{"formula": "freestanding Hf₀.₅Zr₀.₅O₂ membrane with (1̄11) faces and 6 cation layers, derived from the monoclinic P21/c polymorph", "case": "Hf and Zr in alternate planes, bare, 2 Nd on Hf sites and 1 O vacancy per 44 Å² cell, dopants in the outermost cation layer", "xc": "LDA on r²SCAN+rVV10 geometries", "remark": "the same calculation in r2SCAN+rVV10 missed its lab check", "segregation energy from the film's middle (negative if favorable) [eV per Nd]": -1.290}
{"formula": "freestanding (100)-oriented ZrO₂ thin film 6 cation layers thick, cut from the ferroelectric orthorhombic Pca2_1 phase", "case": "polar c direction, nothing adsorbed, each 51 Å² 1×2 cell with 1 O vacancy and 2 Nd in place of Zr, Nd in the second cation plane from the top", "xc": "r²SCAN+rVV10", "remark": "this method missed its lab check; the doped film is only metastable with the dopants in the middle", "segregation energy from the film's middle (negative if favorable) [eV per Nd]": -0.065}